r2SCAN meta-GGA gives Mg₃MnTa₃N₈ (space group R3̄m, no. 166) a net magnetization of 0.00 μ_B/atom.

HSE06 hybrid DFT gives Na4BaP2 (space group R-3m) a computed min. direct gap of 1.62 eV and a computed band-gap energy (incl. SOC) of 1.60 eV.

r2SCAN+rVV10 shifted to the HSE06 gap gives Tl₂USnTe₄ (space group P2/m, no. 10) a RI at 589 nm (along b) of 3.23, a refractive index for 589 nm light polarised at an angle of 31° to the a-axis of 4.12 and a n at 589 nm along the indicatrix axis 49° from the crystallographic c axis of 4.18.

r2SCAN meta-GGA gives Y₄Se₇S (space group P1, no. 1) an electron effective mass of 0.39 m_0.

r2SCAN+rVV10 predicts that C12H8CdN2O5 (space group P-1) has a N 2p PDOS per atom integrated over occupied states of 3.7, a centre of gravity of the occupied N 2p states with respect to the top of the valence band of -4.04 eV, a H 1s PDOS per atom integrated over occupied states of 0.6, a centre of gravity of the occupied H 1s states with respect to the top of the valence band of -5.74 eV, a Cd 4d PDOS per atom integrated over occupied states of 10 and a centre of gravity of the occupied Cd 4d states with respect to the top of the valence band of -5.99 eV.

r2SCAN meta-GGA predicts that Pd2AuAs (space group Cmcm) has a computed band-gap energy (incl. SOC) of 0.00 eV.

r2SCAN meta-GGA gives La₈RuAg₂ (space group C2/m, no. 12) a CIE 1976 lightness of 83, a CIE 1976 a* coordinate of 0.00, a yellowness (b*) of 4 and a C*_ab of 4.

r2SCAN with spin–orbit coupling predicts that La₂CuInSe₅ (space group Pnma, no. 62) has a hole-band spin splitting of 0.00 meV, a coefficient α of the SOC-induced valence-band spin splitting of 0.00 eV Å, a conduction-band spin splitting of 0.00 meV and a conduction-band spin-splitting coefficient α of 0.00 eV Å.